Simulation summary

Formula & Symmetry & Case & Theory & Remark & Result \\
\hline
surface reaction HCOOH* → HCOO* + H* over Rh(211) in the presence of 1.7 adsorbed acac groups per nm² & - & 1.78 nm² cell, acac: acetylacetonate & optB88-vdW//rev-vdW-DF2 & the same calculation in rev-vdW-DF2 missed its lab check on clean surfaces' barriers; any barrier to entering the layer is left out & energy of the activated complex relative to the reactant in the gas phase -0.71 eV \\
C2H5 adsorbed on Ru(0001) precovered with 1.3 dmbd per nm² & - & 1.59 nm² cell, dmbd: 2,3-dimethylbutadiene & r2SCAN+rVV10//rev-vdW-DF2 & the same calculation in rev-vdW-DF2 missed its lab check on clean surfaces & formation energy referenced to gas-phase CH$_{4}$ and H$_{2}$ 0.92 eV \\
HfO$_{2}$(-111) (monoclinic, hydroxylated, terminal OH 2.3/nm², bridging OH 2.3/nm²) & - & loss peak (mostly the O-H stretch of OH bonded to Hf) in the infrared difference spectrum (after less before, reacting groups only, field normal to the surface, 20 cm-1 line width) of the step OH* + MeSO3H → O3SMe* + H2O, in-plane cell area of 1.3 nm² & r2SCAN+rVV10 & not checked against measurements; the product may have lower forms & IR intensity loss per cell (equivalent single line of the same peak height) 13 km/mol \\
MgZn3Se4 & P-43m & Ag on Zn's site, an ordered alloy, in the growth that favours it most, with chemical potentials relative to the elements of -0.18 eV for Ag and -1.66 eV for Zn & r2SCAN with HSE06 band edges & not checked against measurements & ΔE$_{f}$(q = -1) with the Fermi energy at the VBM 1.64 eV; midgap formation energy 0.32 eV \\
rutile SnO2 & P42/mnm & Os on Sn's site, charge +1, spin 3/2, about D2h symmetry, nucleus: Sn with 6 O at 2.05 to 2.13 Å, 3.74 Å from the atom with the most spin, mean of 4 alike & DFT-HSE06 & the isotropic part lacks core polarization & principal ¹¹⁹Sn hyperfine coupling constant of smallest magnitude -19.1 MHz; intermediate-magnitude principal component of the tin-119 hyperfine interaction -19.1 MHz; largest-magnitude principal value of the ¹¹⁹Sn hyperfine tensor -23.7 MHz \\
zinc-blende-phase GaN alloyed with As on 4.17% of the anion sublattice & - & fully relaxed Ga$_{48}$N$_{46}$As$_{2}$ supercell & DFT (LDA) & not checked against measurements & cell length a 4.503 Å \\
short-circuited VN(111)/Pca2_1-ZrO$_{2}$(001)/VN(111) heterostructure with each electrode terminated by its N plane & - & 8-cation-layer film, NaCl-type VN coherently strained to it, single domain, atomically abrupt interfaces, cubic fluorite as the polarization reference & LDA on r2SCAN+rVV10 geometries & not checked against measurements; the electrode is strained by up to 5.0%; an electrode reconstructed & normal component of the electric field within the film (negative if directed against the polarisation) 4.7 MV/cm \\
cadmium telluride (CdTe) & F-43m, #216 & fully relaxed (001)[110] shear deformation & DFT-r2SCAN & - & Cd-Te bond length (most elongated bond of this type) under a shear strain of 35% 3.113 Å; Cd-Te bond length (most elongated bond of this type) under a shear strain of 36.8% 3.181 Å; Cd-Te bond length (most elongated bond of this type) under a shear strain of 38.5% 3.407 Å \\